Ge2Mn6Si3SnY (P-6m2, hexagonal) / GGA-PBE / density: 6.751 g/cm³ / mean distance to the nearest neighbour: 2.542 Å / lattice constant a: 5.145 Å / lattice constant c: 8.227 Å / mean distance from Sn to its 8 nearest neighbours: 2.677 Å / mean distance from Si to its 8 nearest neighbours: 2.679 Å
W2Mo2S2Te5Se (Pm) / PBE+D3(BJ) / density: 8.409 g/cm³ / mean distance to the nearest neighbour: 2.568 Å / lattice constant a: 5.815 Å / lattice constant b: 3.380 Å / lattice constant c: 13.47 Å / β of the conventional cell: 91.36 °
SnPb3O4 (I4mm) / PBE+D3(BJ) / density: 8.526 g/cm³ / mean distance to the nearest neighbour: 2.263 Å / lattice constant a: 5.628 Å / lattice constant c: 9.891 Å / mean distance from Pb to its 4 nearest neighbours: 2.350 Å / mean distance from Sn to its 4 nearest neighbours: 2.211 Å
ordered Mg0.2Zn0.6Cd0.2O (Cm, monoclinic) / GGA-PBEsol / density: 5.471 g/cm³ / mean distance to the nearest neighbour: 1.987 Å / lattice constant a: 10.92 Å / lattice constant b: 3.282 Å / lattice constant c: 8.073 Å / β of the conventional cell: 120.0 °
O7ScSi2Y (C2, monoclinic) / GGA-PBE / density: 3.662 g/cm³ / mean distance to the nearest neighbour: 1.739 Å / lattice constant a: 6.748 Å / lattice constant b: 8.768 Å / lattice constant c: 4.731 Å / β of the conventional cell: 101.9 °
Al2PSb (Pm) / r²SCAN / density: 3.489 g/cm³ / mean distance to the nearest neighbour: 2.450 Å / lattice constant a: 7.141 Å / lattice constant b: 4.113 Å / lattice constant c: 10.05 Å / β of the conventional cell: 90.12 °
WZr2MoSe8 (Pmm2) / rev-vdW-DF2 / density: 6.713 g/cm³ / mean distance to the nearest neighbour: 2.590 Å / lattice constant a: 3.457 Å / lattice constant b: 12.87 Å / lattice constant c: 6.082 Å / mean distance from Mo to its 6 nearest neighbours: 2.575 Å
ordered Ga0.875Al0.125Sb0.125P0.25As0.625 (Pm, monoclinic) / GGA-PBEsol / density: 4.901 g/cm³ / mean distance to the nearest neighbour: 2.421 Å / lattice constant a: 6.939 Å / lattice constant b: 4.006 Å / lattice constant c: 13.29 Å / β of the conventional cell: 100.0 °